Within r2SCAN+U, La3MoO6 (space group R-3) is found to have an average volume per atom of 17 Å^3/atom.